Calculated properties

* wurtzite AlN [P63mc], Y substituting for Al neighboring Zr substituting for Al, charge -1, spin 1, about Cs symmetry, nucleus: Al with 4 N at 1.83 to 1.90 Å, 3.2 Å from the atom with the most spin, mean of 2 alike: DD-PBE0 on HSE06 geometries (remark: sensitive to the k-mesh; the isotropic part lacks core polarization) isotropic hyperfine parameter a for ²⁷Al 13.4 MHz, axial part b of the aluminum-27 hyperfine interaction (A∥ = A_iso + 2b) 0.85 MHz
* corundum (Al2O3), Ca substituting for Al neighboring Hf substituting for Al, charge +2, spin 1, about C1 symmetry, nucleus: Al with 6 O at 1.79 to 2.16 Å, 5.86 Å from the atom with the most spin: PBEsol on HSE06 geometries (remark: the isotropic part lacks core polarization) isotropic hyperfine parameter a for ²⁷Al -6.98 MHz, axial part b of the aluminum-27 hyperfine interaction (A∥ = A_iso + 2b) 0.09 MHz